Simulation summary

Q: What does r2SCAN+rVV10 give for Sr$_3$As$_4$ in Fdd2, orthorhombic (at 600 K)?
A: The frequency below which heat is carried (50%) is 37 cm-1 and the frequency below which heat is carried (90%) is 81 cm-1.

Q: What does r2SCAN+U give for MnP$_2$O$_6$ in C2/c, monoclinic (at 300 K)?
A: The frequency below which heat is carried (50%) is 95 cm-1 and the frequency below which heat is carried (90%) is 480 cm-1.